Simulation summary

In experiments on unstrained K2SnSe3 (triclinic, P-1), the density is 3.53 g/cm³ (single crystal, calculated from X-ray cell). Calculations on K2SnSe3 (P-1) (-1% biaxial strain in the (001) plane) with DFT (r2SCAN) yield a lattice parameter a of 6.869 angstrom, a unit cell dimension b of 7.575 angstrom, a unit-cell edge length c of 8.740 angstrom, a mass per unit volume of 3.585 g/cm3, a mean nearest-neighbor separation of 2.791 angstrom and a smallest first-neighbour distance of selenium of 2.475 angstrom.